{"formula": "Pt5RhTa6", "sg": "#71", "case": "neutral antisite Pt on the Ta sublattice (next to 6 Pt, 2 Rh and 4 Ta), 36-atom cell, chemical potentials of the pure elements", "xc": "PET-OMAD-S (machine-learned potential)", "energy of formation [eV]": 0.09}
{"formula": "Al4Nb2Y", "sg": "#139", "case": "neutral antisite Nb on the Al sublattice, 28-atom cell, chemical potentials of the pure elements", "xc": "HSE06", "remark": "doubtful: it includes the strain energy of another functional's geometry", "energy of formation [eV]": 1.67}
{"formula": "Ga2ZnRhSc4", "sg": "#166", "case": "neutral antisite Zn on the Ga sublattice, 32-atom cell, chemical potentials of the pure elements", "xc": "r2SCAN", "energy of formation [eV]": 0.44}
{"formula": "RhBa2", "sg": "#164", "case": "neutral H in an interstitial position, Rh-rich case, periodic cell with 36 atoms", "xc": "r2SCAN", "energy of formation [eV]": -0.83}
{"formula": "CoTi5", "sg": "#194", "case": "neutral vacant Ti site (12-fold site), Ti-rich case, periodic cell with 36 atoms", "xc": "r2SCAN+rVV10", "energy of formation [eV]": 1.55}
{"formula": "Ru3WTa4", "sg": "#139", "case": "neutral vacant Ta site, 32-atom cell, chemical potentials of the pure elements", "xc": "SevenNet-l3i5 (machine-learned potential)", "energy of formation [eV]": 1.72}
{"formula": "MoWTi2Te8", "sg": "#25", "case": "neutral Li in an interstitial position, 24-atom cell, chemical potentials of the pure elements", "xc": "PET-MAD-S 1.6 (machine-learned potential)", "remark": "doubtful: it includes the strain energy of another functional's geometry", "energy of formation [eV]": -1.25}
{"formula": "Al2GaPt4Y", "sg": "#166", "case": "neutral vacant Ga site, 32-atom cell, chemical potentials of the pure elements", "xc": "TM", "remark": "doubtful: it includes the strain energy of another functional's geometry", "energy of formation [eV]": 1.72}
{"formula": "Ti2VMo5N4", "sg": "Pmm2", "case": "neutral Mo vacancy (site 1 of 5), 24-atom cell, from the pure elements", "xc": "PET-MAD-S 1.6 (machine-learned potential)", "energy of formation [eV]": 2.17}
{"formula": "CsGeBrI2", "sg": "#1", "case": "neutral vacant Ge site, 30-atom cell, chemical potentials of the pure elements", "xc": "r2SCAN", "remark": "doubtful: it includes the strain energy of another functional's geometry", "energy of formation [eV]": 0.68}
{"formula": "NiTa", "sg": "#123", "case": "neutral antisite Ta on the Ni sublattice, Ni-rich case, periodic cell with 32 atoms", "xc": "MACE-MPA-0 (machine-learned potential)", "energy of formation [eV]": 1.51}
{"formula": "Al3Ag5", "sg": "#8", "case": "neutral vacant Ag site (site 1 of 4), Ag-rich case, periodic cell with 32 atoms", "xc": "SG4", "remark": "doubtful: it includes the strain energy of another functional's geometry", "energy of formation [eV]": 0.91}